## wurtzite BeTe [P63mc], +1.5% uniaxial strain along [11-20]
GGA-PBEsol results
average Poisson strain: -0.301 %